Computed values

## ordered Ba₀.₅Sr₀.₅Te₀.₅Se₀.₅ (101̄1) in R3m, outermost layer half a plane of Te, subsurface Sr, from the bulk band edges
r2SCAN+rVV10 results
ionization energy: 5.39 eV

## zinc blende boron arsenide, Snᵢ diffusion, q=0
RPA+ on HSE06's orbitals results
remark: The program warned of gap_may_close; this method missed its lab check
E_mig for diffusion in three dimensions: 2.74 eV